Computed values

PBEsol + transition-state theory with r²SCAN vibrations run on SiY (Cmcm), exactly stoichiometric (remark: the same calculation in r2SCAN missed its lab check on diffusion in compounds; a lower path may exist) finished: Arrhenius activation energy at 300 °C of the net-transport (not tracer) diffusivity of Y (along c) = 4.42 eV, log10 of the net-transport (not tracer) diffusivity of Y in cm²/s at 100 °C (along c) = -60.4, log10 of the net-transport (not tracer) diffusivity of Y in cm²/s at 300 °C (along c) = -39.6, log10 of the net-transport (not tracer) diffusivity of Y in cm²/s at 400 °C (along c) = -33.8